{"formula": "Ga in place of Si at the interface of ScSi(010) on Si(001)", "case": "1.69×10¹⁴ per cm²", "xc": "r2SCAN meta-GGA", "remark": "a lone dopant may differ; an idealized interface; this method failed its lab check", "energy relative to the main interface site (in place of Si, in the interior of Si) [eV]": 1.13, "energy relative to the main interface site (in place of Si, in the seventh atomic layer of Si) [eV]": 0.83, "energy relative to the main interface site (in place of Si, in the third atomic layer of Si) [eV]": 0.12, "energy relative to the main interface site (in place of Si, in the second atomic layer of Si) [eV]": 0.00, "energy relative to the main interface site (in place of Si, in the first atomic layer of Si) [eV]": 0.55, "energy relative to the main interface site (in place of Si, in the third atomic layer of ScSi) [eV]": 0.72}
{"formula": "Cl as an interstitial at the interface of TiSi(010) on Si(110)", "case": "1.59×10¹⁴ per cm²", "xc": "HSE06 hybrid DFT", "remark": "another sort of site lies lower; the contact is strongly strained; this method puts another site lower; a lone dopant may differ; an idealized interface; the same calculation in r2SCAN failed its lab check", "energy relative to the main interface site (as an interstitial, in the interior of Si) [eV]": 2.19, "energy relative to the main interface site (as an interstitial, in the interface) [eV]": -0.11, "energy relative to the main interface site (in place of Si, in the first atomic layer of Si) [eV]": -0.89, "energy relative to the main interface site (as an interstitial, in the interior of TiSi) [eV]": 4.46}
{"formula": "Sn substituting for Si at the NiSi(001)/Si(001) interface", "case": "1.12·10¹⁴ at./cm²", "xc": "HSE06 hybrid DFT", "remark": "the contact is strongly strained; an idealized interface; the same calculation in r2SCAN failed its lab check", "energy relative to the main interface site (in place of Si, in the interior of Si) [eV]": 0.66, "energy relative to the main interface site (in place of Si, in the third atomic layer of Si) [eV]": 0.32, "energy relative to the main interface site (in place of Si, in the first atomic layer of Si) [eV]": 0.00, "energy relative to the main interface site (in place of Si, in the interior of NiSi) [eV]": 1.10}
{"formula": "(0001)-oriented Y3Ge5 contact on (111)-oriented germanium, with boron substituted for germanium at the interface", "case": "1.2·10¹⁴ at./cm²", "xc": "HSE06 hybrid DFT", "remark": "an idealized interface; the same calculation in r2SCAN failed its lab check", "energy relative to the main interface site (in place of Ge, in the interior of Ge) [eV]": 0.46, "energy relative to the main interface site (in place of Ge, in the third atomic layer of Ge) [eV]": 0.00}
{"formula": "oxygen on an interstitial interface site of a NiGe(212) film on Ge(001)", "case": "1.55·10¹⁴ at./cm²", "xc": "HSE06 hybrid DFT", "remark": "another sort of site lies lower; the contact is strongly strained; an idealized interface; the same calculation in r2SCAN failed its lab check", "energy relative to the main interface site (as an interstitial, in the interior of Ge) [eV]": 0.70, "energy relative to the main interface site (as an interstitial, in the interface) [eV]": 0.00, "energy relative to the main interface site (as an interstitial, in the interior of NiGe) [eV]": 2.08}
{"formula": "C_Ge substitutional defect at the interface between Al(001) and Ge(001)", "case": "1.55·10¹⁴ at./cm²", "xc": "r2SCAN meta-GGA", "remark": "another sort of site lies lower; an idealized interface; this method failed its lab check", "energy relative to the main interface site (as an interstitial, in the interface) [eV]": -0.83, "energy relative to the main interface site (as an interstitial, in the interior of Al) [eV]": -0.20}
{"formula": "TiN(111)/GaN(10-10) interface with Zn substituted for Ga", "case": "3.03·10¹⁴ at./cm²", "xc": "r2SCAN meta-GGA", "remark": "a lone dopant may differ; an idealized interface; this method failed its lab check on Si and Ge", "energy relative to the main interface site (in place of Ga, in the interior of GaN) [eV]": 1.55, "energy relative to the main interface site (in place of Ga, in the sixth atomic layer of GaN) [eV]": 1.42, "energy relative to the main interface site (in place of Ga, in the third atomic layer of GaN) [eV]": 0.89, "energy relative to the main interface site (in place of Ga, in the second atomic layer of GaN) [eV]": 0.50, "energy relative to the main interface site (in place of Ga, in the first atomic layer of GaN) [eV]": 0.00}
{"formula": "Pt in place of Ni at the interface of NiGe(010) on Ge(001)", "case": "1.55×10¹⁴ per cm²", "xc": "HSE06 hybrid DFT", "remark": "an idealized interface; the same calculation in r2SCAN failed its lab check", "energy relative to the main interface site (in place of Ni, in the second atomic layer of NiGe) [eV]": 0.00, "energy relative to the main interface site (in place of Ni, in the interior of NiGe) [eV]": 0.36}
{"formula": "aluminum contact on silicon, Al(001) on Si(001), with interstitial fluorine at the interface", "case": "1.69·10¹⁴ at./cm²", "xc": "r2SCAN meta-GGA", "remark": "another sort of site lies lower; the contact is strongly strained; a lone dopant may differ; an idealized interface; this method failed its lab check", "energy relative to the main interface site (as an interstitial, in the interior of Si) [eV]": 2.29, "energy relative to the main interface site (as an interstitial, in the interface) [eV]": 0.00, "energy relative to the main interface site (as an interstitial, in the interior of Al) [eV]": 1.76, "energy relative to the main interface site (in place of Al, in the interior of Al) [eV]": 1.37}
{"formula": "InAs on (001) GaSb with B substitution for Ga at the interface", "case": "1.33·10¹⁴ at./cm²", "xc": "HSE06 hybrid DFT", "energy relative to the main interface site (in place of Ga, in the interior of GaSb) [eV]": 0.00, "energy relative to the main interface site (in place of Ga, in the fourth atomic layer of GaSb) [eV]": 0.00, "energy relative to the main interface site (in place of Ga, in the second atomic layer of GaSb) [eV]": 0.01}
{"formula": "Ge_Si at the rough SiO2/Si(001) interface", "case": "1.69·10¹⁴ at./cm²", "xc": "r2SCAN meta-GGA", "remark": "energies inside the oxide are probably several eV too high; an idealized interface; this method failed its lab check", "energy relative to the main interface site (in place of Si, in the interior of Si) [eV]": 0.07, "energy relative to the main interface site (in place of Si, in the sixth atomic layer of Si) [eV]": 0.07, "energy relative to the main interface site (in place of Si, in the third atomic layer of Si) [eV]": 0.00, "energy relative to the main interface site (in place of Si, in the first atomic layer of Si) [eV]": 0.73, "energy relative to the main interface site (in place of Si, in the second atomic layer of Si) [eV]": 0.00, "energy relative to the main interface site (in place of Si, in the interior of SiO2) [eV]": 3.97}
{"formula": "(001)-oriented IrSi contact on (111)-oriented silicon, with carbon substituted for silicon at the interface", "case": "1.3·10¹⁴ at./cm²", "xc": "r2SCAN meta-GGA", "remark": "another sort of site lies lower; the contact is strongly strained; an idealized interface; this method failed its lab check", "energy relative to the main interface site (in place of Si, in the interior of Si) [eV]": 0.59, "energy relative to the main interface site (in place of Si, in the sixth atomic layer of Si) [eV]": 0.55, "energy relative to the main interface site (in place of Si, in the third atomic layer of Si) [eV]": 0.35, "energy relative to the main interface site (in place of Si, in the second atomic layer of Si) [eV]": 0.22, "energy relative to the main interface site (in place of Si, in the first atomic layer of Si) [eV]": 0.00, "energy relative to the main interface site (in place of Ir, in the interior of IrSi) [eV]": 0.91}
{"formula": "O interstitial at the B-type CoSi2(111)/Si(111) interface", "case": "1.95·10¹⁴ at./cm²", "xc": "HSE06 hybrid DFT", "remark": "the contact is strongly strained; an idealized interface; the same calculation in r2SCAN failed its lab check", "energy relative to the main interface site (as an interstitial, in the interior of Si) [eV]": -0.02, "energy relative to the main interface site (as an interstitial, in the interface) [eV]": 0.00, "energy relative to the main interface site (as an interstitial, in the interior of CoSi2) [eV]": 0.97}
{"formula": "S in place of Ge or Si at the interface of Si0.5Ge0.5 on Ge(001)", "case": "1.55×10¹⁴ per cm²", "xc": "r2SCAN meta-GGA", "remark": "the alloy is an ordered stand-in", "energy relative to the main interface site (in place of Si, in the second atomic layer of Si0.5Ge0.5) [eV]": 0.16, "energy relative to the main interface site (in place of Ge, in the second atomic layer of Si0.5Ge0.5) [eV]": 0.00, "energy relative to the main interface site (as an interstitial, in the interior of Si0.5Ge0.5) [eV]": -0.05, "energy relative to the main interface site (in place of Ge, in the interior of Si0.5Ge0.5) [eV]": -0.03}
{"formula": "(001)-oriented TiSi contact on (111)-oriented silicon, with carbon substituted for silicon at the interface", "case": "1.95·10¹⁴ at./cm²", "xc": "HSE06 hybrid DFT", "remark": "another sort of site lies lower; the contact is strongly strained; a lone dopant may differ; an idealized interface; the same calculation in r2SCAN failed its lab check", "energy relative to the main interface site (in place of Si, in the interior of Si) [eV]": 0.96, "energy relative to the main interface site (in place of Si, in the third atomic layer of Si) [eV]": 0.81, "energy relative to the main interface site (in place of Si, in the first atomic layer of TiSi) [eV]": 0.00, "energy relative to the main interface site (in place of Si, in the interior of TiSi) [eV]": 1.73}
{"formula": "zirconium substitution for titanium at the TiSi(101)/Si(001) interface", "case": "1.69·10¹⁴ at./cm²", "xc": "r2SCAN meta-GGA", "remark": "an idealized interface; this method failed its lab check", "energy relative to the main interface site (as an interstitial, in the interior of Si) [eV]": 3.73, "energy relative to the main interface site (in place of Ti, in the first atomic layer of TiSi) [eV]": 0.08, "energy relative to the main interface site (in place of Ti, in the second atomic layer of TiSi) [eV]": 0.27, "energy relative to the main interface site (in place of Ti, in the third atomic layer of TiSi) [eV]": 0.00, "energy relative to the main interface site (in place of Ti, in the interior of TiSi) [eV]": 0.04}